DFT results

[r²SCAN+D3(BJ)] Pt3ZrTeSe7 (P3m1), at 0.5 GPa: N(E) within ~0.4 eV of EF = 0.247 states/eV per atom
[DFT-LDA] CsAsO₂ (cesium metaarsenite) (P3₁21): CBM effective mass = 0.44 m0
[r2SCAN meta-GGA] Mn₄LaCaGe₄ (P4/mmm) (remark: doubtful): c44 = 54.94 GPa, Poisson's ratio (Voigt–Reuss–Hill average) = 0.211, vL (polycrystal) = 4.961 km/s, transverse acoustic velocity vT in polycrystalline form = 3.003 km/s, θD^el = 365.5 K
[HSE06 hybrid DFT] HgFeO (C2/m), spins ferromagnetic: theoretical electronic band gap = 0.0 eV